DFT results

compound & space group & functional & remark & energy of mixing from In6GaBi and Sn6GaBi in the P4/mmm structure [meV/atom] \\
\hline
BiGaSn$_3$In$_3$ & No. 25 & PBEsol+D3 & doubtful: it includes the strain energy of another functional's geometry & -9.155 \\